Computed values

Within DFT (PBEsol), Al6Ni2WNb3 (No. 160) is found to have a near-Fermi-level density of states (DOS, window half-width ≈ 0.4 eV) of 0.482 states/eV per atom, a shear modulus (VRH average) of 122.1 GPa, a Hill Young's modulus E_H of 298.1 GPa, a highest Γ-point phonon frequency of the simulation cell of 555.0 cm-1, a mixing enthalpy with respect to R-3m W2NiAl3 and R-3m Nb2NiAl3 of -12.03 meV/atom and a Poisson's ratio (Voigt–Reuss–Hill average) of 0.221.